Calculations on CaHfO₃ with the perovskite structure ((001) film, 0% biaxial epitaxial strain, Pnma) with PBEsol (remark: not checked against measurements; functionals give different space groups) yield a min. optical phonon freq. at Γ (20 atoms/cell, no NAC) of 83 1/cm and a highest Γ-point optical phonon frequency (20-atom cell, without LO-TO splitting) of 791 1/cm.
Calculations on BaSnO₃ with the perovskite structure (I4/mcm, cell relaxed at zero pressure) with PBEsol (remark: not checked against measurements; its symmetry isn't settled) yield a min. optical phonon freq. at Γ (20 atoms/cell, no NAC) of 20 1/cm and a highest Γ-point optical phonon frequency (20-atom cell, without LO-TO splitting) of 734 1/cm.
Calculations on Ca₂ZrO₄ (Ruddlesden-Popper) (Pbca, epitaxial (001) film, biaxial strain +2%) with PBEsol (remark: not checked against measurements) yield a min. optical phonon freq. at Γ (28 atoms/cell, no NAC) of 79 1/cm and a highest Γ-point optical phonon frequency (28-atom cell, without LO-TO splitting) of 689 1/cm.
With PBEsol, we obtain for anatase TiO2 with 2 Sc for Ti and 1 O vacancy in 24 formula units (lowest arrangement found, stress-free, space group Pmm2) (remark: not checked against measurements) a min. optical phonon freq. at Γ (71 atoms/cell, no NAC) of 63 1/cm and a highest Γ-point optical phonon frequency (71-atom cell, without LO-TO splitting) of 927 1/cm.
Calculations on a coherent periodic TiO₂/HfO₂ multilayer in the anatase structure with (100)-oriented layers (sublayers of 1 and 1 cation planes, respectively, stress-free P21/m structure) with PBEsol (remark: not checked against measurements) yield a min. optical phonon freq. at Γ (24 atoms/cell, no NAC) of 45 1/cm and a highest Γ-point optical phonon frequency (24-atom cell, without LO-TO splitting) of 838 1/cm.
Calculations on rutile TiO2 with 1 Al for Ti and 1 Ta for Ti in 8 formula units (lowest arrangement found, (101) film clamped to the lattice of IrO2, space group P1) with PBEsol (remark: not checked against measurements; for one orientation of the dopants) yield a min. optical phonon freq. at Γ (24 atoms/cell, no NAC) of 46 1/cm and a highest Γ-point optical phonon frequency (24-atom cell, without LO-TO splitting) of 850 1/cm.
Calculations on perovskite-type SrTiO₃ in which barium replaces 3 of the strontium atoms in 4 formula units (lowest arrangement found, (001) film at 0% biaxial strain, space group Pm) with PBEsol (remark: not checked against measurements; for one orientation of the dopants) yield a min. optical phonon freq. at Γ (20 atoms/cell, no NAC) of 92 1/cm and a highest Γ-point optical phonon frequency (20-atom cell, without LO-TO splitting) of 782 1/cm.
Calculations on rutile-phase GeO₂ (P42/mnm, cell relaxed at zero pressure) with PBEsol (remark: not checked against measurements) yield a min. optical phonon freq. at Γ (24 atoms/cell, no NAC) of 148 1/cm and a highest Γ-point optical phonon frequency (24-atom cell, without LO-TO splitting) of 815 1/cm.
With PBEsol, we obtain for perovskite-type BaTiO₃ in which hafnium replaces 7 of the titanium atoms in 8 formula units (one quasirandom arrangement, vanishing stress tensor, sp. gr. P4/m) (remark: not checked against measurements; its symmetry isn't settled; a negative frequency is imaginary) a min. optical phonon freq. at Γ (40 atoms/cell, no NAC) of -12 1/cm and a highest Γ-point optical phonon frequency (40-atom cell, without LO-TO splitting) of 834 1/cm.
With PBEsol, we obtain for anatase TiO2 with 1 Pb for Ti and 1 O vacancy in 12 formula units (lowest arrangement found, stress-free, space group P1) (remark: not checked against measurements; the anatase cell is partly reconstructed) a min. optical phonon freq. at Γ (35 atoms/cell, no NAC) of 58 1/cm and a highest Γ-point optical phonon frequency (35-atom cell, without LO-TO splitting) of 876 1/cm.
Calculations on anatase TiO2 with 2 Ga for Ti and 1 Mo for Ti in 8 formula units (lowest arrangement found, stress-free, space group Cm) with PBEsol (remark: not checked against measurements) yield a min. optical phonon freq. at Γ (24 atoms/cell, no NAC) of 60 1/cm and a highest Γ-point optical phonon frequency (24-atom cell, without LO-TO splitting) of 837 1/cm.
With PBEsol, we obtain for Sc/F co-substituted anatase TiO₂ with 1 Sc on the Ti sublattice and 1 F on the O sublattice per 16 f.u. (stress-free orthorhombic cell (Pmm2), most stable ordering examined) (remark: not checked against measurements) a min. optical phonon freq. at Γ (48 atoms/cell, no NAC) of 60 1/cm and a highest Γ-point optical phonon frequency (48-atom cell, without LO-TO splitting) of 839 1/cm.